| Compound | Symmetry | Functional | ΔE<sub>f</sub> [eV/atom] |
|---|---|---|---|
| Zn<sub>3</sub>ZrS<sub>5</sub> | Pmn2<sub>1</sub> | r2SCAN+rVV10 | -1.23 |
| Ba<sub>2</sub>Au | P4/mmm | r²SCAN | -0.55 |